Computed values

monoclinic La3 Pd4 Zn2 (C2/m); r²SCAN; computed band-gap energy: 0.00 eV
monoclinic Ag4 Pd2 Sr3 (C2/m); r²SCAN; modulus of rigidity: 17.9 GPa; Young's modulus: 47.8 GPa; Poisson's ratio σ: 0.33; calculated density: 6.61 g/cm^3; bulk modulus −V(∂P/∂V): 42.5 GPa; elastic anisotropy (universal index): 0.63
C10H11ClN3O4P (P-1); r2SCAN+rVV10 shifted to the HSE06 gap; zero-frequency electronic refractive index: 1.77; ε_∞: 3.14; refractive index n (λ = 589 nm): 1.84; double refraction at long wavelengths: 0.503; refractive-index anisotropy at 589 nm: 0.613; Abbe number: 13
cubic Ca3 Co4 Sn13 (Pm-3n); r²SCAN; average Bader volume of Ca: 14.1 Å^3; average Bader volume of Co: 16.0 Å^3; average Bader volume of Sn: 25.5 Å^3
tetragonal La1 P1 Sc1 (I4/mmm); r²SCAN; incompressibility: 71 GPa
rhombohedral I6 Na2 Pu1 Rb1 (R3); r2SCAN+rVV10 shifted to the HSE06 gap; n_o(589 nm): 1.84; real part of the refractive index for E ∥ c at 589 nm: 1.85
Ti12InGa3 (Pmmm); r²SCAN (remark: metallic, and in good metals electrons carry most of the heat); ratio of bulk modulus to shear modulus: 1.74; v_l: 5.99 km s⁻¹; sound velocity v_T (shear mode): 3.42 km s⁻¹; Debye sound velocity v_D: 3.80 km s⁻¹; Debye temp.: 442 K; minimum lattice thermal conductivity: 1.1 W m-1 K-1
LaCrO3 (Pnma); r2SCAN+U; single-crystal elastic constant C44: 97.7 GPa; single-crystal elastic constant C55: 110 GPa; single-crystal elastic constant C66: 93.0 GPa
monoclinic C3H5NO3 (P21/c); r2SCAN+rVV10 shifted to the HSE06 gap; refractive index at 589 nm approximately along c*: 1.52; real part of the refractive index for E ∥ b at 589 nm: 1.65; principal refractive index at 589 nm (6° from a): 1.71
orthorhombic Cu3 Ni2 Zn3 (Pmmm); r²SCAN; principal component of the electric field gradient at the nickel site: -1.19 ×10²¹ V/m²; Ni quadrupolar asymmetry parameter η_Q: 0.77; magnitude of the Ni quadrupole coupling constant: 4.65 MHz; highest ν_NQR(Ni): 2.55 MHz
KLu(SO4)2 (R-3); r2SCAN shifted to the HSE06 gap; zero-frequency electronic refractive index: 1.61; ε_∞: 2.58; refractive index n (λ = 589 nm): 1.62; double refraction at long wavelengths: 0.012; refractive-index anisotropy at 589 nm: 0.013; Abbe number: 76
Sc8Fe2Ag (Imm2); r²SCAN; average volume per atom: 20.9 Å3/atom
TiCuSn2 (P4/nmm); r²SCAN; ⟨q_Bader⟩(Ti): 1.22 e; ⟨q_Bader⟩(Cu): -0.34 e; ⟨q_Bader⟩(Sn): -0.44 e
monoclinic Mg1 Zr2 (C2/m); r²SCAN; single-crystal elastic constant C46: 6.5 GPa
orthorhombic Ca3 P3 Pd2 (Cmcm); r²SCAN; modulus of rigidity: 42.3 GPa; Young's modulus: 106 GPa; Poisson's ratio σ: 0.26; calculated density: 4.39 g/cm^3; bulk modulus −V(∂P/∂V): 72.8 GPa; elastic anisotropy (universal index): 0.15
Zr2Fe3Si (P63/mmc); r²SCAN; saturation magnetization: 0.59 T; DOS spin polarization at E_F: 31 %